| Compound | Symmetry | System | Theory | Remark | Result |
|---|---|---|---|---|---|
| non-crystalline Ga-Zn oxide of metal composition Ga:Zn = 1:5 | - | O atom (bonded to 3 Zn; 2.68 Å from the defect) at interstitial H (charge -1; as H on metal; nearest metals Zn at 1.7 Å, Ga at 1.8 Å, Zn at 2.2 Å, Zn at 3.0 Å and Zn at 3.1 Å) | DFT-r2SCAN | not checked against measurements; a learned potential made the glass; usually not the lowest form at this charge; without the cell's charged background, about 0.2 eV higher per unit of positive charge; with the core hole its sign may differ | ΔE_B(O 1s, initial state) with respect to the pristine-film O average -0.59 eV; defect-induced initial-state shift in the O 1s binding energy of the same atom -0.19 eV |
| cubic Y2O3 | Ia-3 | F on O's site next to Hf on Y's site, in its lowest form at each charge | DFT-r2SCAN | not checked against measurements | V_rel (q = -1, E_F = VBM) 2.8 Å^3; ΔV_rel (q = -1, E_F = E_C) -1.6 Å^3 |
| the reaction CH2CCH* → CH2CC* + H* on Al-terminated Ni2Al3(10-11) | - | - | RPBE//rev-vdW-DF2 | - | activation barrier relative to the adsorbed reactant 1.62 eV |
| monoclinic hafnium oxide | P21/c, no. 14 | In-Ti pair (In_Hf–Ti_Hf), 0 charge state, S = 1/2, symmetry close to C1 | DFT-HSE06 | a lower, rearranged state exists | spin population summed over all Hf atoms -0.01 electrons; spin population summed over all In atoms 0.00 electrons; spin population summed over all O atoms 1.05 electrons; spin population summed over all Ti atoms -0.03 electrons |
| zinc-blende InAs | F-43m | Nb on In's site, charge +1, 1 unpaired electron, no free-carrier scattering | r2SCAN + T-matrix and Boltzmann transport | this method missed its lab check on dopants that give free carriers; the defect's scattering is probably a little low; leaves out scattering by the defect's spin or reorientation; the host's gap nearly or wholly closes in this functional; sensitive to a small gap between the defect's levels | κ_L at room temperature with 1 × 10¹⁷ defects/cm³ 24.2 W m⁻¹ K⁻¹; phonon heat conductivity for 1 × 10¹⁸ defects per cubic centimetre at room temperature 23.9 W m⁻¹ K⁻¹; lattice thermal conductivity (LTC) with 1 × 10^19 defects/cm^3 at room temperature 22.1 W m⁻¹ K⁻¹; lattice thermal conductivity at room temperature for a defect concentration of 1 × 10²⁰ cm⁻³ 14.9 W m⁻¹ K⁻¹; κ_ph (T = 300 K, n_def = 1 × 10²¹ cm⁻³) 7.06 W m⁻¹ K⁻¹ |
| single Pd atom adsorbed at a close-packed step of V(110) | - | - | r2SCAN+rVV10 | this method missed its lab check on metal adatoms | atomic adsorption energy at the ascending step edge, relative to the free atom (negative if bound) -5.498 eV |
| clean TiO2(110) (rutile) | - | ligand transfer O* + PCl3 → O-PCl2* + Cl*, which hands Cl to a top Ti atom (originally bonded to 5 O), 1.15 nm² supercell | HSE06-D3(BJ)//r2SCAN+rVV10 | not checked against measurements; a higher saddle may lie on the way; a lower path may exist; a spin crossing wasn't calculated; its electronic state is in doubt; other bonds change too; sensitive to the slab's thickness; the saddle covers only a later part of the step; the saddle covers only part of the step | reverse reaction barrier 0.82 eV |
| bare MgO(100) surface | - | one impact of a neutral 50 eV Ar atom, incident along the normal, on a line that passes 0.62 Å from O at the top and 1.48 Å from Mg at the top, slab at 0 K | PBEsol on r2SCAN geometries | not checked against measurements; one trajectory, not a mean | net impact-induced energy change after slab relaxation, counting departed species at rest and taking the unimpacted slab plus free projectile as zero 12.73 eV |
| S/Cu(111) at a coverage of 6.1 atoms/nm² | - | recoil ejection of S from the surface, outermost S atom with 3 S-Cu bonds to the surface, 4.769 eV recoil along the outward surface normal, 0.66 nm² cell, 0 K, single trajectory | r2SCAN molecular dynamics | - | spin moment inside the atomic spheres of the sulfur at 10.08 fs 0.00 Bohr magnetons; spin moment inside the atomic spheres of the sulfur at 23.26 fs 0.51 Bohr magnetons; spin moment inside the atomic spheres of the sulfur at 42.09 fs 0.88 Bohr magnetons; spin moment inside the atomic spheres of the sulfur at 67.07 fs 1.04 Bohr magnetons; spin moment inside the atomic spheres of the sulfur at 101.04 fs 1.09 Bohr magnetons |
| a free-standing (101) film of 6 cation layers cut from tetragonal (P42/nmc) HfO2 | - | indexed on a 3.6 × 3.6 × 5.2 Å cell, with 2 H2O taken up on each face, doped with 1 Al for Hf and 1 interstitial H per 45 Å² cell, dopants in the second cation layer at the face with the lower vacuum level before doping | r2SCAN on r2SCAN+rVV10 geometries | not checked against measurements; the doped film is only metastable | Al dopant formation energy with α-Al2O3 and H2O as sources and monoclinic HfO2 as sink 0.375 eV per Al |
| gaseous PtCp2 | - | name: bis(cyclopentadienyl)platinum | PBE0-D3(BJ)//ωB97X-D3(BJ) | - | ionization energy (adiabatic) 5.90 eV |
| the aqueous oxidation of the Si-H bond of Si-H on the dimer of a nine-atom cage cut from Si(100) and capped with H (a cluster model of silicon) by peracetic acid with HF | - | 3 further explicit waters, etchant at 1 mol/L, its parts already together, one-step oxidation | ωB97M-V/C-PCM//B3LYP-D4 | this method missed its lab check; the change with temperature is unreliable | log10 of the per-bond transition state theory rate in s⁻¹ at 80 °C with 1 M preformed etchant complex -9.6 |
| hydroxylated (111) surface of bixbyite-type In2O3 with a bridging OH coverage of 3.4 nm⁻² | - | Ga atom (in CH4GaO; bonded to O and C, and to 2 O of the surface) of the adsorbed product of the step O-GaMe2* + H2O → O-GaMe(OH)* + CH4 (earlier: GaMe3 binds at O-H and loses Me as CH4), adsorption density 0.56 nm⁻² | PBEsol ΔSCF on r2SCAN+rVV10 geometries | not checked against measurements; the product may have lower forms | XPS shift ΔE_B of Ga 2p3/2 relative to Ga with 3 C neighbours in trimethylgallium vapour -1.60 eV |
| amorphous In-Ga-Zn oxide (In:Ga:Zn = 5:1:6) | - | H atom (neighbours Ga at 1.62 Å (which has 3 O), In at 2.13 Å (3 O); nearest O at 2.74 and 2.82 Å) at an O vacancy holding one H (charge 0; as H on metal; the missing O was bonded to 1 In, 1 Ga and 1 Zn; nearest metals Ga at 2.0 Å, In at 2.1 Å, Zn at 2.5 Å, Zn at 3.3 Å and Zn at 3.7 Å) | HSE06 on r2SCAN geometries | not checked against measurements; a learned potential made the glass; it may ionize in a larger cell; this form is never the stable one in HSE06 | A_iso(¹H) 91 MHz; principal ¹H hyperfine coupling constant of least magnitude 86.0 MHz; intermediate-magnitude principal value of the ¹H hyperfine tensor 89.0 MHz; ¹H A-tensor principal value (largest by absolute value) 98.0 MHz |
| c-Si (Fd-3m) at a substitutional Se doping level of 3.9×10²⁰ cm⁻³ (atomic fraction 0.781%) | - | neutral dopants in a periodic supercell, undoped r2SCAN lattice parameters, without SOC | HSE06 on r2SCAN geometries | not checked against measurements; its carriers are neither clearly free nor bound | computed mean energy of the in-gap dopant band (VBM = 0) 0.94 eV; computed E_min − E_VBM for the impurity band in the gap 0.64 eV; computed upper edge of the in-gap impurity band relative to the VBM 1.02 eV; filling fraction of the dopant-induced band in the gap 97 %; fraction of the in-gap impurity band localized on Se 12 %; contribution of the atoms neighboring Se to the in-gap impurity band 33 % |
| reaction Cu(dmap)2* → Cu(dmap)* + dmap* on Al-terminated θ-CuAl2(001) precovered with 10.9 O per nm² | - | 1.83 nm² cell, dmap: 1-dimethylamino-2-propoxide | harmonic transition-state theory on optB88-vdW//rev-vdW-DF2 | the same calculation in rev-vdW-DF2 missed its lab check on clean surfaces' barriers; the surface itself rearranges; the layer rearranges into a lower form than its reference; the layer has a lower arrangement that the search missed; the layer rearranges into a higher form than its reference, and a lower one may exist | log10 of the reverse rate constant in s⁻¹ at 300 °C, per site at unit coverages -12.6 |
| Si loss from SiC(CH3)(NCH3)2* to give Me-amd* + Si* on the Ni(111) facet | - | Me-amd: N,N'-dimethylacetamidinate | rev-vdW-DF2 | the saddle has no imaginary mode on a rigid slab | carbon-silicon distance in the activated complex (bond being broken) 2.29 Å; transition-state net Bader charge of the adsorbate -0.19 e; change in forward activation energy on including zero-point energy -0.02 eV |
| tin at the coincidence-lattice interface of ruthenium (0001) with the titanium-terminated (111) face of TiN | - | areal solute density 1/1.01 nm⁻², commensurate 16:13 surface cells, θ = 13.9°, ε(TiN) = 0.3%, 0.3% | RPBE | the same calculation in r2SCAN missed its lab check; an idealized interface, with no sites tried inside the TiN; the conductor would break within itself first | ΔW_sep per solute atom (Rice-Wang), solute on the Ru fracture surface, negative for embrittlement -1.58 eV |
| HZO | Pc, no. 7 | Si-W pair (Si_Hf–W_Hf), polar orthorhombic phase, Hf and Zr in alternate (001) planes, charge 0, spin 1, about C1 symmetry, nucleus: O with 1 W at 2.08 Å, 2 Zr at 2.15 to 2.23 Å and 1 Hf at 2.24 Å, 2.08 Å from the atom with the most spin | DFT-HSE06 | the sign means little, as η is near 1 | electric quadrupole interaction constant eQV_zz/h of O-17 1.46 MHz; η_EFG 0.93 |
| non-crystalline In-Zn oxide of metal composition In:Zn = 1:3 | - | Zn atom (bonded to 5 O; 3.51 Å from the defect) at interstitial H (charge +1; as a hydroxyl; nearest metals Zn at 2.3 Å, Zn at 2.5 Å, In at 2.8 Å, In at 2.8 Å and In at 3.0 Å) | LAK on r2SCAN geometries | such values missed their lab check; a learned potential made the glass; includes a lasting rearrangement of the glass | ⁶⁷Zn quadrupolar coupling constant C_Q 7.6 MHz |
| hexagonal La2O3(0001) with no adsorbed species | - | reaction LaCl3(CO)* + CO(g) → LaCl3(CO)2* at a top La atom (originally bonded to 6 O), 1.20 nm² supercell | ωB97M-V//r2SCAN+rVV10 | not checked against measurements; a state may be metastable; the last uptake includes an O atom's return to its site | ΔE_uptake of the ligand 0.07 eV |
| HfO2/Ge(001) | - | Ge atom (bonded to 1 P at 2.40 Å and 3 Ge at 2.44 to 2.47 Å; bonded to the added P; 1.9 Å into the Ge from the interface) at a Ge dangling bond (backed by two Ge and one O) with P in place of the Ge (charge 0; 0.3 Å into the Ge from the interface) in a stack | PBEsol ΔSCF on HSE06 geometries | atoms' shifts narrowly missed their lab check; one small model of the interface; includes a wider rearrangement of the stack | Ge 2p CLS vs. the average BE inside defect-free Ge -0.07 eV; Ge 2p core-level shift in the initial-state approximation, relative to the average for atoms inside the germanium in the absence of the defect -0.09 eV; final-state contribution to the Ge 2p core-level shift relative to the mean line inside defect-free Ge 0.02 eV |
| aqueous cleavage of the Ge-O bond in Ge(GeH3)3-OGeH3 (cluster model of germanium's native oxide) by HF | - | with 3 extra explicit water molecules and 1 M etchant, via an associative route | ωB97M-V/C-PCM//B3LYP-D4 | this method missed its lab check; the change with temperature is unreliable; rough, as its top isn't a saddle | lg(k/s⁻¹) per bond from Eyring theory at 80 °C and c(etchant) = 1 mol/L -4.4 |
| amorphous In-Ga-Zn oxide (In:Ga:Zn = 2:1:3) | - | O atom (neighbours Zn at 1.96 Å (which has 4 O), Zn at 1.98 Å (4 O), In at 2.08 Å (5 O), In at 2.51 Å (6 O)), defect-free, quenched sample 2, 1 eV broadening, energy scale calibrated to ZnO's measured peak | r2SCAN with a full core hole | not checked against measurements; a learned potential made the glass | σ_peak (O K-edge absorption, 1st of 3 peaks) 0.93 Mb; σ_peak (O K-edge, 2nd of 3 peaks) 0.88 Mb; absolute height of the 3rd of 3 oxygen K-edge absorption peaks 0.39 Mb |